CaTa2O6 (C2/c, monoclinic) was studied in PBE, where its enthalpy of formation equals -2.9 eV atom⁻¹.

TiMnFe (Cmcm) (no spin) was studied in r²SCAN, where its enthalpy of formation equals 0.1 eV atom⁻¹.

Within r²SCAN, ordered Cs0.5Li0.5Si (Fd-3m, cubic) is found to have an enthalpy of formation of -0.2 eV atom⁻¹.

Within PBE, K2Al2Sb2O7 (P-3m1, trigonal) is found to have an enthalpy of formation of -2.1 eV atom⁻¹.

Within r2SCAN+rVV10, RbTlGeTe4 (I-4, tetragonal) is found to have an enthalpy of formation of -0.4 eV atom⁻¹.

Mg2SiS4 (Pnma, orthorhombic) was studied in r²SCAN, where its enthalpy of formation equals -1.2 eV atom⁻¹.

Within r²SCAN, Zr2Re3Fe (R-3m, rhombohedral) is found to have an enthalpy of formation of -0.4 eV atom⁻¹.

Within r2SCAN+rVV10, Cs2InGaF6 (Fm-3m, cubic) is found to have an enthalpy of formation of -2.8 eV atom⁻¹.